Relaxed structures from a DFT study of the aqueous cleavage of the Si-C bond of Si(OH)2F-CH3 (a cluster model of a low-k organosilicate) by HF with H3O⁺; 3 further explicit waters, its parts already together

They can include metastable forms and fragments. Learned potentials proposed many of the starting structures.

The reactants' complex (1 C, 2 F, 15 H, 6 O and 1 Si atoms, charge +1, singlet), relaxed in B3LYP-D4 in a continuum of water:
25
pbc="F F F"
O -1.853 -0.539 -0.696
Si -1.121 0.22 -1.978
O 0.403 -0.318 -2.055
F -1.815 -0.371 -3.316
C -1.361 2.038 -1.942
F -0.561 0.408 2.905
O 0.806 1.763 1.557
O -0.838 -1.615 1.451
O 2.08 0.052 0
O 1.594 -2.443 1.045
H -2.764 -0.299 -0.461
H 1.054 -0.138 -1.325
H -0.845 2.474 -1.072
H -0.953 2.5 -2.856
H -2.431 2.289 -1.871
H -0.743 -0.819 2.084
H 0.258 2.325 0.983
H 0.081 1.078 2.264
H 1.32 1.148 0.949
H 0.095 -1.983 1.282
H -1.201 -1.248 0.582
H 2.064 -0.846 0.411
H 3.009 0.245 -0.204
H 2.034 -2.749 1.856
H 1.688 -3.171 0.407

The products' complex (1 C, 2 F, 15 H, 6 O and 1 Si atoms, charge +1, singlet), relaxed in B3LYP-D4 in a continuum of water:
25
pbc="F F F"
O -1.119 0.294 2.104
Si -0.75 1.577 1.224
O 0.083 1.242 -0.118
F 0.075 2.578 2.156
C 2.335 -0.313 2.218
F -2.062 2.406 0.83
O 0.507 -1.276 -0.859
O -1.04 -2.197 1.038
O -0.693 -0.88 -3.034
O -0.696 1.864 -2.544
H -1.131 -0.625 1.728
H 0.518 -0.331 -0.528
H 2.431 0.421 1.404
H 3.323 -0.74 2.443
H 1.648 -1.113 1.908
H -1.898 -2.574 0.782
H 1.936 0.184 3.114
H -0.089 -1.76 -0.201
H 0.017 -1.21 -1.784
H -0.213 1.575 -1.022
H -0.635 -2.849 1.635
H -0.187 -1.115 -3.829
H -0.727 0.106 -3.018
H -0.079 2.421 -3.047
H -1.554 2.316 -2.599

An intermediate (1 C, 2 F, 15 H, 6 O and 1 Si atoms, charge +1, singlet), relaxed in B3LYP-D4 in a continuum of water:
25
pbc="F F F"
O -1.199 -1.457 0.064
Si -1.049 -0.483 -1.343
O 0.517 0.047 -1.749
F -0.796 -1.926 -2.263
C -2.548 0.064 -2.307
F -1.163 0.879 -0.267
O 2.123 1.12 -0.09
O -0.273 -0.832 2.251
O 2.312 -0.655 1.881
O 0.411 2.806 0.752
H -1.115 -2.41 -0.098
H 0.979 -0.542 -2.365
H -3.437 0.022 -1.655
H -2.435 1.114 -2.622
H -2.741 -0.554 -3.194
H 1.537 1.866 0.317
H 2.272 0.449 0.642
H -0.701 -1.116 1.29
H 1.505 0.667 -0.786
H 0.338 2.883 1.717
H -0.491 -1.516 2.91
H 2.727 -1.497 1.627
H 0.735 -0.798 2.16
H -0.321 2.21 0.476
H 2.813 -0.34 2.653

An intermediate (1 C, 2 F, 15 H, 6 O and 1 Si atoms, charge +1, singlet), relaxed in B3LYP-D4 in a continuum of water:
25
pbc="F F F"
O 0.08 -0.961 0.605
Si -1.739 -0.35 1.048
O -1.336 1.069 0.24
F -3.215 0.268 1.585
C -2.395 -1.84 0.162
F -1.181 -0.467 2.582
O 0.676 -1.185 -2.065
O 2.51 2.056 -0.518
O 2.074 0.49 1.692
O 0.36 1.398 -1.67
H 0.302 -1.111 -0.348
H -2.027 1.751 0.258
H -1.886 -1.99 -0.801
H -2.21 -2.739 0.773
H -3.477 -1.76 -0.015
H 2.568 2.997 -0.289
H 1.552 -1.518 -2.32
H 0.04 -1.651 -2.632
H 0.517 0.453 -1.976
H 2.442 1.571 0.341
H 2.828 -0.036 2.006
H 1.76 0.973 2.475
H 0.832 -0.444 1.006
H -0.326 1.311 -0.918
H 1.248 1.716 -1.223
